Calculated properties

## GeP2 (space group Pnma), temperature: 300, bands: hse06, carriers: holes, doping: 19
r2SCAN's bands fitted to HSE06's (with spin-orbit coupling) results
HSE06+SOC band gap of the bands used: 1.91 eV

## RbScTe2 (space group R-3m, no. 166)
r2SCAN's bands fitted to HSE06's (with spin-orbit coupling) results
HSE06+SOC band gap of the bands used: 1.27 eV

## sulvanite copper niobium selenide
r2SCAN's bands fitted to HSE06's (with spin-orbit coupling) results
HSE06+SOC band gap of the bands used: 2.23 eV

## BeTe (beryllium telluride) (space group P4/nmm, no. 129), temperature: 300, bands: hse06, carriers: holes, doping: 19
r2SCAN's bands fitted to HSE06's (with spin-orbit coupling) results
HSE06+SOC band gap of the bands used: 1.82 eV

## Y2CI2 (space group P-3m1), temperature: 300, bands: hse06, carriers: electrons, doping: 19
r2SCAN's bands fitted to HSE06's (with spin-orbit coupling) results
HSE06+SOC band gap of the bands used: 0.72 eV

## beta-trisilicon tetranitride, temperature: 300, bands: hse06, carriers: electrons, doping: 19
r2SCAN's bands fitted to HSE06's (with spin-orbit coupling) results
HSE06+SOC band gap of the bands used: 5.79 eV

## CuZn2GaS4 (space group I-4, no. 82), temperature: 300, bands: hse06, carriers: holes, doping: 19
r2SCAN's bands fitted to HSE06's (with spin-orbit coupling) results
HSE06+SOC band gap of the bands used: 2.46 eV

## CsBi2Br7 (space group P-1, no. 2)
r2SCAN's bands fitted to HSE06's (with spin-orbit coupling) results
HSE06+SOC band gap of the bands used: 2.82 eV